Computed values

interstitial F in the subsurface of Al-terminated Al3Ti(110), 1.4 F/nm², most stable site at a depth of 2.15–5 Å
functional: rev-vdW-DF2
vibrational frequency of F in the fixed host (lowest of three modes): 125 cm⁻¹
vibrational frequency of F in the fixed host (middle of three modes): 360 cm⁻¹
vibrational frequency of F in the fixed host (highest of three modes): 397 cm⁻¹